Calculated properties

Compound & Symmetry & Functional & Remark & Formation energy [eV per atom] & experiment \\
\hline
Co₃Nb₂Pt₃ & P-4m2 & DFT-LDA & doubtful: it includes the strain energy of another functional's geometry & -0.45 & - \\
SrMgB8 & Pmn21 & MACE-MPA-0 (machine-learned potential) & - & -0.05 & - \\
PbGe5C6 & P3m1 & r²SCAN+D3(BJ) & doubtful: it includes the strain energy of another functional's geometry & 0.57 & - \\
CoP (cobalt monophosphide) & P-6m2 & LAK & doubtful: it includes the strain energy of another functional's geometry & 0.00 & CoP (Pnma): formation enthalpy -146 kJ/mol (298 K) \\
AlAs₂In₂N & Imm2 & r²SCAN+D3(BJ)-ATM+SOC & doubtful: it includes the strain energy of another functional's geometry & -0.29 & - \\
Au₂Se₃ (gold(III) selenide) & Fdd2 & DFT (PBE) & - & 0.11 & - \\
HfV3Si4 & Pm & DFT (PBEsol) & doubtful: it includes the strain energy of another functional's geometry & -0.52 & - \\
ScAl5N6 & R3 & DFT (PBE) & - & -1.41 & - \\
TaNbV2O10 & Pm & DFT (PBEsol) & - & -2.53 & - \\
AgFeZr2F11 & C2/m & PBE+U & - & -3.44 & - \\
akimotoite (magnesium metasilicate) & R-3 & SevenNet-l3i5+D3(BJ) (machine-learned potential) & - & -2.81 & formation enthalpy -1509 kJ/mol (akimotoite, 298 K) \\
PtGe₂ (platinum digermanide) & Pnnm & DFT (PBE) & - & -0.34 & - \\
Hf₂PtS₈Sn & P2/m & PET-OMAD-S+D3(BJ) (machine-learned potential) & - & -1.14 & - \\
Al₅Co₂Rh₃ & C2/m & PET-OMat-S (machine-learned potential) & - & -0.87 & - \\
Al₂BiO₆Sc & P-3m1 & DFT (PBE) & doubtful: it includes the strain energy of another functional's geometry & -2.53 & - \\
Co₃Mn & P4/mmm & DFT (PBEsol) & - & 0.09 & - \\